DFT results

rhombohedral Sr2LiRbBr6 [R3] by r²SCAN+rVV10 -> conduction-band density-of-states effective mass 0.38 mₑ, effective DOS Nc (T = 300 K) 5.8e+18 cm⁻³, energy separation between the two lowest conduction bands 1.21 eV, effective hole mass 7.5 mₑ, valence band DOS mass 16 mₑ, effective valence band density of states (300 K) 1.7e+21 cm⁻³
tetragonal Sc4Sb2N [I4/mmm] by r²SCAN -> cell volume per atom 20 A^3/atom
orthorhombic BiIn3 [Immm] by HSE -> theoretical energy band gap 0.0 eV
C14H19NO [P21] by r²SCAN+rVV10 -> EFG tensor eigenvalue Vzz for O -17.7 ×10²¹ V/m², oxygen electric field gradient (EFG) asymmetry parameter 0.31, magnitude of the O quadrupole coupling constant 11.0 MHz, highest-frequency O NQR line 3.23 MHz, EFG tensor eigenvalue Vzz for N -9.33 ×10²¹ V/m², nitrogen electric field gradient (EFG) asymmetry parameter 0.22